{"formula": "CaPr3Ga2", "sg": "P-3m1", "xc": "DFT-r2SCAN", "Pr d partial DOS at EF [per eV per Pr atom]": 1.34}